orthorhombic RaCu3O4 in #65 by r²SCAN -> electron density-of-states effective mass 7.8 m₀, effective DOS N_c (T = 300 K) 5.5e+20 cm^-3, CB1–CB2 separation within the CBM spin channel 0.05 eV, m_h* 0.87 m₀, m_h* (DOS) 3.3 m₀, 300 K effective density of valence-band states N_V 1.5e+20 cm^-3
monoclinic Cd(NH3)2Cl2 in #12 by r2SCAN+rVV10 -> electron density-of-states effective mass 0.39 m₀, effective DOS N_c (T = 300 K) 6e+18 cm^-3, energy separation to the next conduction band 2.43 eV, m_h* 2.0 m₀, m_h* (DOS) 2.7 m₀, 300 K effective density of valence-band states N_V 1.1e+20 cm^-3
triclinic Cd(CH4N2S)2(SCN)2·2H2O in #2 by r2SCAN+rVV10 -> electron density-of-states effective mass 4.3 m₀, effective DOS N_c (T = 300 K) 2.2e+20 cm^-3, energy separation to the next conduction band 0.36 eV, m_h* 6.7 m₀, m_h* (DOS) 7.0 m₀, 300 K effective density of valence-band states N_V 4.7e+20 cm^-3
alpha-CsCl in #221 by r2SCAN+rVV10 -> electron density-of-states effective mass 1.0 m₀, effective DOS N_c (T = 300 K) 2.7e+19 cm^-3, energy separation to the next conduction band 0.00 eV, m_h* 3.3 m₀, m_h* (DOS) 6.2 m₀, 300 K effective density of valence-band states N_V 3.9e+20 cm^-3
monoclinic CaCoTeO6 in #5 by r2SCAN+U -> electron density-of-states effective mass 16 m₀, effective DOS N_c (T = 300 K) 1.5e+21 cm^-3, CB1–CB2 separation within the CBM spin channel 0.56 eV, energy separation to the opposite-spin conduction band minimum 0.25 eV, m_h* 3.3 m₀, m_h* (DOS) 3.3 m₀
Cs2SiSeS2 in C2/m by r2SCAN+rVV10 -> electron density-of-states effective mass 2.3 m₀, effective DOS N_c (T = 300 K) 8.9e+19 cm^-3, energy separation to the next conduction band 0.27 eV, m_h* 2.2 m₀, m_h* (DOS) 2.4 m₀, 300 K effective density of valence-band states N_V 9.4e+19 cm^-3
monoclinic Ra2HgO2Br2 in #12 by r2SCAN+rVV10 -> electron density-of-states effective mass 0.44 m₀, effective DOS N_c (T = 300 K) 7.3e+18 cm^-3, energy separation to the next conduction band 1.49 eV, m_h* 5.4 m₀, m_h* (DOS) 14 m₀, 300 K effective density of valence-band states N_V 1.3e+21 cm^-3
trigonal CdCoIO6 in #149 by r²SCAN -> electron density-of-states effective mass 0.47 m₀, effective DOS N_c (T = 300 K) 8.1e+18 cm^-3, energy separation to the next conduction band 1.03 eV, m_h* 12 m₀, m_h* (DOS) 22 m₀, 300 K effective density of valence-band states N_V 2.5e+21 cm^-3
rhombohedral Na4MgNp3N8 in #166 by r²SCAN -> electron density-of-states effective mass 4.5 m₀, effective DOS N_c (T = 300 K) 2.4e+20 cm^-3, CB1–CB2 separation within the CBM spin channel 0.03 eV, energy separation to the opposite-spin conduction band minimum 0.16 eV, m_h* 17 m₀, m_h* (DOS) 9.4 m₀
MgFeO(BO3) in Pnma by r2SCAN+U -> electron density-of-states effective mass 28 m₀, effective DOS N_c (T = 300 K) 3.6e+21 cm^-3, CB1–CB2 separation within the CBM spin channel 0.00 eV, m_h* 3.5 m₀, m_h* (DOS) 6.1 m₀, 300 K effective density of valence-band states N_V 3.8e+20 cm^-3
triclinic C15H12F2N4O in #2 by r2SCAN+rVV10 -> electron density-of-states effective mass 4.6 m₀, effective DOS N_c (T = 300 K) 2.5e+20 cm^-3, energy separation to the next conduction band 0.00 eV, m_h* 3.9 m₀, m_h* (DOS) 7.5 m₀, 300 K effective density of valence-band states N_V 5.2e+20 cm^-3
K4AsBr in I41/amd by r2SCAN+rVV10 -> electron density-of-states effective mass 0.22 m₀, effective DOS N_c (T = 300 K) 2.6e+18 cm^-3, energy separation to the next conduction band 1.12 eV, m_h* 3.1 m₀, m_h* (DOS) 6.3 m₀, 300 K effective density of valence-band states N_V 4e+20 cm^-3
trigonal AcGa(PO4)2 in #147 by r²SCAN -> electron density-of-states effective mass 0.45 m₀, effective DOS N_c (T = 300 K) 7.6e+18 cm^-3, energy separation to the next conduction band 1.71 eV, m_h* 2.1 m₀, m_h* (DOS) 3.8 m₀, 300 K effective density of valence-band states N_V 1.8e+20 cm^-3
monoclinic K2LaYS4 in #10 by r2SCAN+rVV10 -> electron density-of-states effective mass 0.92 m₀, effective DOS N_c (T = 300 K) 2.2e+19 cm^-3, energy separation to the next conduction band 0.07 eV, m_h* 1.1 m₀, m_h* (DOS) 1.6 m₀, 300 K effective density of valence-band states N_V 5e+19 cm^-3
cubic Rb2AgLuCl6 in #225 by r2SCAN+rVV10 -> electron density-of-states effective mass 0.36 m₀, effective DOS N_c (T = 300 K) 5.5e+18 cm^-3, energy separation to the next conduction band 0.66 eV, m_h* 1.1 m₀, m_h* (DOS) 8.8 m₀, 300 K effective density of valence-band states N_V 6.6e+20 cm^-3
hexagonal Sr3(BO3)As in #194 by r²SCAN -> electron density-of-states effective mass 0.29 m₀, effective DOS N_c (T = 300 K) 3.9e+18 cm^-3, energy separation to the next conduction band 0.36 eV, m_h* 1.1 m₀, m_h* (DOS) 6.3 m₀, 300 K effective density of valence-band states N_V 4e+20 cm^-3
triclinic AuGe12Si16P3 in #1 by r²SCAN -> electron density-of-states effective mass 0.47 m₀, effective DOS N_c (T = 300 K) 8.1e+18 cm^-3, energy separation to the next conduction band 0.24 eV, m_h* 0.47 m₀, m_h* (DOS) 0.60 m₀, 300 K effective density of valence-band states N_V 1.2e+19 cm^-3
monoclinic SrBiCuS3 in #11 by r²SCAN -> electron density-of-states effective mass 1.3 m₀, effective DOS N_c (T = 300 K) 3.7e+19 cm^-3, energy separation to the next conduction band 0.34 eV, m_h* 1.6 m₀, m_h* (DOS) 5.2 m₀, 300 K effective density of valence-band states N_V 3e+20 cm^-3
rhombohedral Rb2Li2PuO6 in #166 by r²SCAN -> electron density-of-states effective mass 24 m₀, effective DOS N_c (T = 300 K) 2.9e+21 cm^-3, CB1–CB2 separation within the CBM spin channel 1.05 eV, energy separation to the opposite-spin conduction band minimum 0.12 eV, m_h* 5.8 m₀, m_h* (DOS) 8.4 m₀
cubic ZnMnIn2F6 in #225 by r2SCAN+U -> electron density-of-states effective mass 0.50 m₀, effective DOS N_c (T = 300 K) 9e+18 cm^-3, CB1–CB2 separation within the CBM spin channel 0.19 eV, m_h* 1.7 m₀, m_h* (DOS) 4.2 m₀, 300 K effective density of valence-band states N_V 2.1e+20 cm^-3
KBi(NO3)Cl3 in P21/c by r²SCAN -> electron density-of-states effective mass 5.9 m₀, effective DOS N_c (T = 300 K) 3.6e+20 cm^-3, energy separation to the next conduction band 0.00 eV, m_h* 3.8 m₀, m_h* (DOS) 9.4 m₀, 300 K effective density of valence-band states N_V 7.2e+20 cm^-3
MnHf4(PO4)6 in R-3 by r2SCAN+U -> electron density-of-states effective mass 5.5 m₀, effective DOS N_c (T = 300 K) 3.2e+20 cm^-3, CB1–CB2 separation within the CBM spin channel 0.50 eV, energy separation to the opposite-spin conduction band minimum 0.66 eV, m_h* 4.4 m₀, m_h* (DOS) 8.0 m₀
trigonal Ba2MnF6 in #164 by r2SCAN+U -> electron density-of-states effective mass 0.53 m₀, effective DOS N_c (T = 300 K) 9.7e+18 cm^-3, CB1–CB2 separation within the CBM spin channel 0.22 eV, m_h* 12 m₀, m_h* (DOS) 18 m₀, 300 K effective density of valence-band states N_V 2e+21 cm^-3
CaSbF6 in R-3 by r²SCAN -> electron density-of-states effective mass 3.7 m₀, effective DOS N_c (T = 300 K) 1.8e+20 cm^-3, CB1–CB2 separation within the CBM spin channel 4.20 eV, m_h* 18 m₀, m_h* (DOS) 18 m₀, 300 K effective density of valence-band states N_V 1.9e+21 cm^-3